Calculated properties

Pb2SnS3 (Pmmn) by rev-vdW-DF2 -> V/N 26.7 A^3/atom
Au2BrCs3 (Immm, #71) by hybrid DFT (HSE06) -> calculated direct gap Eg,dir 3.282 eV
ordered TiZn0.75Hg0.25 (I4/mmm, #139) by MACE-MPA-0 (machine-learned potential) -> elastic modulus C44 99.74 GPa, Hill-averaged Poisson ratio 0.307
YIrRh2C (P4/mmm) by r2SCAN+D3(BJ)-ATM -> formation energy -0.51 eV per atom